Calculated properties

gas-phase EI fragmentation TaHF₂ + e⁻ → [TaHF]⁺ + F + 2e⁻ by CCSD(T)//ωB97X-D3(BJ) (remark: not checked against measurements; a ground state's spin is unsure) -> thermochemical threshold energy at 0 K 14.50 eV